First-principles data

Q: What does HISS give for a neutral S vacancy defect (site 2 of 4) in orthorhombic NbW2MoS8 [Imm2] (calculated in a cell of 24 atoms)?
A: The density of states within about 0.4 eV of the Fermi level is 0.096 states/eV per atom.